β-Si3N4(0001) with 6.0 NH2 and 6.0 NH per nm², etch step (*N)2(*NH)Si(CH3) + H2O(g) → (*N)2(*NH)Si(OH) + CH4(g) (H2O replacing CH3), 1.50 nm² cell by RPBE//r²SCAN+rVV10 (remark: not checked against measurements) => adsorption energy before reaction (negative if bound) -0.07 eV, reaction energy (from the separated reactants to the separated products) -1.55 eV, reaction energy (from the separated reactants to the adsorbed products, before desorption) -1.46 eV, desorption energy of the gaseous product -0.10 eV
Ge(100)-(2×1), with one OH and one H on each dimer, and every OH on the same side of the row, reaction O-H* + AlMe3 → O-AlMe2* + CH4 (first ligand exchange), 1.28 nm² cell by rev-vdW-DF2//r²SCAN+rVV10 (remark: not checked against measurements) => adsorption energy before reaction (negative if bound) -1.33 eV, reaction energy (from the separated reactants to the separated products) -2.35 eV, reaction energy (from the separated reactants to the separated products, at the best site found) -2.42 eV, reaction energy (from the separated reactants to the adsorbed products, before desorption) -2.51 eV, desorption energy of the gaseous product 0.16 eV
hydroxylated m-HfO₂(-111) with 2.3 terminal and 2.3 bridging OH groups per nm², reaction O-H* + Fe(iPr-amd)2 → O-Fe(iPr-amd)* + HiPr-amd (first ligand exchange; iPr-amd = N,N'-diisopropylacetamidinato), 1.31 nm² surface cell by r²SCAN+rVV10 (remark: not checked against measurements) => adsorption energy before reaction (negative if bound) -1.93 eV, reaction energy (from the separated reactants to the separated products) -1.03 eV, reaction energy (from the separated reactants to the separated products, at the best site found) -1.37 eV, reaction energy (from the separated reactants to the adsorbed products, before desorption) -2.33 eV, desorption energy of the gaseous product 1.30 eV
α-cristobalite SiO₂(101) at a hydroxyl coverage of 4.9 nm⁻² (one OH per silanol Si), reaction O-Zr(NEtMe)3* + H2S → O-Zr(NEtMe)2(SH)* + HNEtMe (co-reactant's ligand exchange; following O-H* + Zr(NEtMe)4 → O-Zr(NEtMe)3* + HNEtMe; the grafted Zr is bonded to one O and one OH of the surface), 1.63 nm² supercell by HSE06-D3(BJ)//r²SCAN+rVV10 (remark: not checked against measurements) => adsorption energy before reaction (negative if bound) -0.51 eV, reaction energy (from the separated reactants to the separated products) -0.29 eV, reaction energy (from the separated reactants to the separated products, at the best site found) -0.58 eV, reaction energy (from the separated reactants to the adsorbed products, before desorption) -1.16 eV, desorption energy of the gaseous product 0.86 eV